First-principles data

HfZrTiN3 (space group Imm2) was studied in DFT-r2SCAN, where its V/N equals 11.1 A^3/atom. ordered Ta0.5Nb0.5N (space group Pc) was studied in PET-OMAD-S (machine-learned potential), where its V/N equals 10.7 A^3/atom.